DFT results

Task: estimate the r²SCAN, intrinsic part, bands filled at 300 K result for YPdPb [P-62m].
Answer: SHC for spin along the spin-current direction (r2SCAN) 82 ħ/e S/cm and spin Hall conductivity (r2SCAN) -4 ħ/e S/cm

Task: estimate the r²SCAN result for orthorhombic Sr2Ni3Si2 [Pmma].
Answer: ΔHf -0.5 eV per atom